Simulation summary

[LAK] MgSc₂Si₂ (space group P4/mbm): heat of formation = -0.65 eV per atom